DFT results

We ran GLLB-SC on C [Fd-3m] (+2% biaxial strain in the (001) plane) and found that its directional harmonic mean hole mass ⟨1/mh*⟩⁻¹ is 0.328 m_0. When unstrained C (diamond, Fd-3m) is measured, the hole mass is 1.1 m_e (300 K).